Computed values

formula	symmetry	functional	effective longitudinal optical phonon frequency [meV]
Al2CS	I-42d	r2SCAN meta-GGA	73